With rev-vdW-DF2, we obtain for the band of the C-H stretch of CH3 bonded to N (mixed with the symmetric C-H stretch of CH3 bonded to N; the 3rd highest in wavenumber of 3 such; 2 modes per cell) at the reacting site after the step N-H* + HfCp(NMe2)3 → N-Hf(C5H5)(NMe2)2* + HNMe2 on β-Si$_3$N$_4$(0001) functionalized with NH$_2$ at 6.0/nm² and NH at 6.0/nm² (cell covering 1.5 square nanometres) (remark: the product may have lower forms) a mean length of the bonds involved in the stretch of 1.112 angstrom.
Calculations on the band of the O-H stretch of hydrogen-bonded OH bonded to two Hf (the higher in wavenumber of 2 such; one mode per cell) at the reacting site after the step O-H* + HfI4 → O-HfI3* + HI on hydroxylated ($\bar{1}$11) face of monoclinic-phase HfO$_2$ with singly coordinated OH at 2.3 nm⁻² and bridging OH at 2.3 nm⁻² (cell covering 1.3 square nanometres) with PBEsol (remark: the product may have lower forms) yield a mean length of the bonds involved in the stretch of 1.007 angstrom.
Calculations on the band of the antisymmetric Si-H stretch of SiH2 bonded to two Si (one mode per cell) at the reacting site before the step SiH2* → Si* + H2(g) (bridging the two atoms of one dimer (Si and Si)) on otherwise clean Si(001)-2×1 (2.4 nm² cell) with PBEsol yield a mean length of the bonds involved in the stretch of 1.499 angstrom.
Calculations on the band of the symmetric C-H stretch of CH3 bonded to Si (3 modes per cell) at the reacting site after the step O-H* + SiMe3Cl → O-SiMe3* + HCl on OH-terminated amorphous SiO$_2$ (4.1 OH nm⁻²) (cell covering 1.5 square nanometres) with r2SCAN+rVV10 (remark: one small patch, and a learned potential made the glass; the product may have lower forms) yield a mean length of the bonds involved in the stretch of 1.095 angstrom and a longitudinal interatomic force constant (Cartesian IFC) of the bond of 29.9 eV/Å².
Calculations on the band of the O-H stretch of hydrogen-bonded OH bonded to two Al (the lower in wavenumber of 2 such; one mode per cell) at the reacting site after the step O-H* + O-MoF5* → (O)2MoF4* + HF (earlier: MoF6 binds at O-H and loses F as HF) on hydroxylated α-Al2O3(0001), with 15.3 bridging OH per nm² (1.4 nm² cell) with r2SCAN+rVV10 (remark: the product may have lower forms) yield a mean length of the bonds involved in the stretch of 0.972 angstrom, a longitudinal interatomic force constant (Cartesian IFC) of the bond of 44.0 eV/Å² and a HB length (H...F) of 1.80 angstrom.
Calculations on the band of the symmetric Si-H stretch of SiH3 bonded to Ge (one mode per cell) at the reacting site after the step SiH4(g) → SiH3* + H* (at two bonded surface atoms (bare Ge and bare Ge)) on otherwise hydrogen-terminated Ge(110) surface (cell covering 1.4 square nanometres) with PBEsol (remark: the product may have lower forms) yield a mean length of the bonds involved in the stretch of 1.501 angstrom.
Calculations on the band of the O-H stretch of weakly hydrogen-bonded OH bonded to Al (6 modes per cell) on AlN(10$\bar{1}$0) passivated with one OH group on every outermost Al and one H atom on every outermost N (cell covering 0.9 square nanometres) with r2SCAN+rVV10 yield a mean length of the bonds involved in the stretch of 0.965 angstrom, a longitudinal interatomic force constant (Cartesian IFC) of the bond of 48.4 eV/Å² and a HB length (H...O) of 2.35 angstrom.
With rev-vdW-DF2, we obtain for the band of the Ge-H stretch of GeH bonded to Ge and two Si (one mode per cell) at the reacting site after the step Si-H* + HfCl4 → Si-HfCl3* + HCl on H-saturated Si$_{0.5}$Ge$_{0.5}$(100)-(2×1) with one H per dimerized surface atom (cell covering 1.2 square nanometres) (remark: one random arrangement of the alloy; the product may have lower forms) a mean length of the bonds involved in the stretch of 1.551 angstrom.